Ti3TaSi8 (space group Cm, no. 8) was studied in DFT (LDA), where its density of states within about 0.4 eV of the Fermi level equals 0.358 states/eV per atom.

TiP (space group Fm-3m) (started as rocksalt) was studied in DFT (LDA), where its density of states within about 0.4 eV of the Fermi level equals 0.597 states/eV per atom and its energy relative to the P63/mmc structure equals -56.24 meV/atom.

Within DFT-PBEsol, LuMn4Al8 (space group I4/mmm) (+2.4% shear strain between [110] and [001]) is found to have a density of states within about 0.4 eV of the Fermi level of 0.666 states/eV per atom, an energy relative to the unstrained cell of 2.167 meV/atom and a shear stress of 2.049 GPa.

Pb2Ge5Si5 (space group P3m1, no. 156) (-1.6% biaxial strain in the (0001) plane) was studied in DFT-PBEsol, where its density of states within about 0.4 eV of the Fermi level equals 0.153 states/eV per atom, its energy relative to the unstrained cell equals 4.849 meV/atom and its mean in-plane stress, positive in tension equals -2.074 GPa.

monostrontium ruthenate (space group Pnma, no. 62) was studied in DFT-r2SCAN, where its density of states within about 0.4 eV of the Fermi level equals 0.836 states/eV per atom.

Within WC, VSe2 (space group Pa-3) (at 3 GPa) (remark: doubtful) is found to have a density of states within about 0.4 eV of the Fermi level of 0.799 states/eV per atom and a spin polarisation near the Fermi level of 19.11 %.

Within DFT-PBE, CoPt3Si8 (space group R-3m, no. 166) is found to have a density of states within about 0.4 eV of the Fermi level of 0.188 states/eV per atom.

MnCo (space group P4/mmm, no. 123) (on the lattice of MnPd) was studied in DFT-PBEsol, where its density of states within about 0.4 eV of the Fermi level equals 1.573 states/eV per atom, its spin polarisation near the Fermi level equals -50.70 % and its largest spin moment on one atom equals 3.284 μB.

Within DFT-PBEsol, CoWP (space group Pnma, no. 62) (+3% uniaxial strain along [010]) is found to have a density of states within about 0.4 eV of the Fermi level of 0.601 states/eV per atom, an energy relative to the unstrained cell of 8.719 meV/atom and a uniaxial stress, positive in tension of 8.062 GPa.

Within DFT (LDA), TaNb2N3 (space group C2/m, no. 12) (at 10 GPa) is found to have a density of states within about 0.4 eV of the Fermi level of 0.382 states/eV per atom.

SrMg2 Laves phase (on the lattice of BaMg2) was studied in r2SCAN+SOC, where its density of states within about 0.4 eV of the Fermi level equals 0.675 states/eV per atom.

Ti3O (space group P312) was studied in DFT-PBEsol, where its density of states within about 0.4 eV of the Fermi level equals 0.632 states/eV per atom.

Fe (space group I4/mmm) was studied in DFT-r2SCAN, where its density of states within about 0.4 eV of the Fermi level equals 1.075 states/eV per atom and its largest spin moment on one atom equals 2.538 μB. Experiment gives Fe (γ (fcc), Fm-3m) an ordered moment of 0.7 μB (for Fe, approximate, metastable γ-Fe at low temperature).

NaLiGe4O6 (space group P-3m1, no. 164) was studied in revPBE (remark: doubtful), where its density of states within about 0.4 eV of the Fermi level equals 0.328 states/eV per atom.

Ti3MoS7Se (space group P3m1, no. 156) was studied in PBE+D3(BJ), where its density of states within about 0.4 eV of the Fermi level equals 0.338 states/eV per atom.

Within DFT-PBEsol, iron monoantimonide (space group Cmcm, no. 63) (-0.5% biaxial strain in the (001) plane) is found to have a density of states within about 0.4 eV of the Fermi level of 0.835 states/eV per atom, a largest spin moment on one atom of 1.411 μB, an energy relative to the unstrained cell of 0.607 meV/atom and a mean in-plane stress, positive in tension of -1.126 GPa.

WMoN2 (space group P3m1, no. 156) (+1.5% biaxial strain in the (0001) plane) was studied in DFT (LDA), where its density of states within about 0.4 eV of the Fermi level equals 0.377 states/eV per atom and its mean in-plane stress, positive in tension equals 9.486 GPa.

Ti2Mo2C3Si (space group P6_3/mmc, no. 194) (-1.6% biaxial strain in the (0001) plane) was studied in DFT (LDA), where its density of states within about 0.4 eV of the Fermi level equals 0.454 states/eV per atom.

In4Sb2STe8 (space group C2/m, no. 12) was studied in DFT (LDA) (remark: doubtful), where its density of states within about 0.4 eV of the Fermi level equals 0.187 states/eV per atom.

Within PBE+D3(BJ), Nb2Mo2SSe7 (space group P3m1, no. 156) (-0.5% biaxial strain in the (0001) plane) is found to have a density of states within about 0.4 eV of the Fermi level of 0.388 states/eV per atom, an energy relative to the unstrained cell of 0.758 meV/atom and a mean in-plane stress, positive in tension of -1.059 GPa.

Within DFT-PBEsol, Ti3Ta3Al2C4 (space group P3m1) is found to have a density of states within about 0.4 eV of the Fermi level of 0.317 states/eV per atom.

Within DFT (LDA), PtMo3Te8 (space group Pmm2) (+1.5% biaxial strain in the (010) plane) is found to have a density of states within about 0.4 eV of the Fermi level of 0.428 states/eV per atom.

Within DFT-r2SCAN, W2NbCrN4 (space group P3m1, no. 156) (+2% biaxial strain in the (0001) plane) is found to have a density of states within about 0.4 eV of the Fermi level of 0.501 states/eV per atom and a mean in-plane stress, positive in tension of 13.57 GPa.

Ba2LaCu3O6 (space group P4/mmm, no. 123) was studied in DFT-PBEsol (remark: doubtful), where its density of states within about 0.4 eV of the Fermi level equals 0.273 states/eV per atom.